- ordered Mo0.5W0.5V4 (space group P-1, #2): SG4 computed band gap E_g 0.00 eV
- HgCd4SeTe4 (space group R3m), +1.5% biaxial strain in the (0001) plane: HSE06 hybrid DFT computed band gap E_g 0.78 eV
- YGa3O6 (space group R3, #146): HSE06 hybrid DFT computed band gap E_g 4.68 eV
- HgZnSn2P4 (space group I-4): HSEsol computed band gap E_g 1.10 eV